First-principles data

anti-CdI2-type Ti2O in P-3m1; rev-vdW-DF2; enthalpy of formation: -1.94 eV atom⁻¹
orthorhombic W2VNb in Immm; r²SCAN; enthalpy of formation: -0.04 eV atom⁻¹
orthorhombic LiB6C in Amm2; r²SCAN; enthalpy of formation: -0.27 eV atom⁻¹
Sr3TiVO7 in I4mm; r2SCAN+U; enthalpy of formation: -3.20 eV atom⁻¹
rhombohedral Sn2Au7Cs4 in R-3m; r²SCAN; enthalpy of formation: -0.42 eV atom⁻¹
Ge2SbTe4 in C2/m; r2SCAN+rVV10; enthalpy of formation: -0.01 eV atom⁻¹
MgCrSi4O10 in P4/ncc; r2SCAN+U; enthalpy of formation: -2.94 eV atom⁻¹
Sr3Al2As4 in C2/c; r2SCANh; enthalpy of formation: -1.20 eV atom⁻¹
MgRh2 in P63/mmc; r2SCAN+rVV10; enthalpy of formation: -0.28 eV atom⁻¹
C15 LaNi2 in Fd-3m; r²SCAN; enthalpy of formation: -0.25 eV atom⁻¹ [observed: LaNi2 (phase not stated): formation enthalpy = -59.9 kJ/mol]
monoclinic InCoLa4 in C2/m; r2SCAN+rVV10; enthalpy of formation: -0.26 eV atom⁻¹
olivine-type GaYCaO4; r²SCAN; enthalpy of formation: -3.10 eV atom⁻¹
orthorhombic AlZn2O2N in Cmc21; r2SCAN+rVV10; enthalpy of formation: -1.73 eV atom⁻¹
CdAs2O6 in P-31m; r²SCAN; enthalpy of formation: -1.40 eV atom⁻¹
monoclinic Al7La2 in C2/m; r²SCAN; enthalpy of formation: -0.38 eV atom⁻¹
tetragonal BeCd3Se4 in I-42m; HSE06; enthalpy of formation: -0.78 eV atom⁻¹
triclinic Zr5C4 in P-1; r²SCAN; enthalpy of formation: -0.96 eV atom⁻¹
monoclinic Al8Mn2Li in P21/c; r²SCAN; enthalpy of formation: -0.05 eV atom⁻¹
As3Se2 in R-3m; r2SCAN+D4; enthalpy of formation: -0.02 eV atom⁻¹
double perovskite TiMgLa2O6; r2SCAN+U; enthalpy of formation: -3.62 eV atom⁻¹
rhombohedral Ru4Ti3Si in R-3m; r²SCAN; enthalpy of formation: -0.89 eV atom⁻¹
tetragonal Pb2GeO4 in P42/mbc; r²SCAN; enthalpy of formation: -1.49 eV atom⁻¹
orthorhombic Fe2Ti4As3 in Amm2; r²SCAN; enthalpy of formation: -0.76 eV atom⁻¹
orthorhombic Rh5LaAs2 in Immm; r²SCAN; enthalpy of formation: -0.70 eV atom⁻¹
orthorhombic RuV2Ge in Ama2; r²SCAN; enthalpy of formation: -0.45 eV atom⁻¹
MgHg3In2 in P-6m2; r²SCAN; enthalpy of formation: -0.04 eV atom⁻¹
orthorhombic In3Cu2La3 in Cmcm; r²SCAN; enthalpy of formation: -0.47 eV atom⁻¹
orthorhombic IrBa2O3 in Immm; r²SCAN; enthalpy of formation: -2.13 eV atom⁻¹
hP16-WB3; r²SCAN; enthalpy of formation: -0.30 eV atom⁻¹
andalusite-type Al2GeO5; HSE06; enthalpy of formation: -2.62 eV atom⁻¹
trigonal ZnBaO2 in P3121; PBE0; enthalpy of formation: -2.13 eV atom⁻¹
rhombohedral CoBaF6 in R-3m; r2SCAN+U; enthalpy of formation: -2.80 eV atom⁻¹